Computed values

According to DFT-PBEsol, WPd6Ga (P4/mmm) has a volume per atom of 14.5 Å^3/atom. At the DFT-PBEsol level, Mg₂Ag₄SnGeSe₈ (C2) shows a volume per atom of 26.0 Å^3/atom. At the PET-OMat-S (machine-learned potential) level, InAl3As2P2 (Pmm2) shows a volume per atom of 23.4 Å^3/atom. According to DFT-HSE06, Pt₆AlIn (Fm-3m) has a volume per atom of 15.4 Å^3/atom.